Computed values

We ran GGA-PBE on rhombohedral In3ScO6 (R-3) (50% unlike-species pairs, R-3 ordering) and found that its density is 6.219 g/cm³, its mean distance to the nearest neighbour is 2.127 Å, its lattice constant a is 5.523 Å and its lattice constant c is 29.43 Å.
We ran BLYP on tetragonal ordered Rb0.5Li0.5Au (P4/mmm) (pressurized to 2 GPa) and found that its computed band gap is 0.00 eV.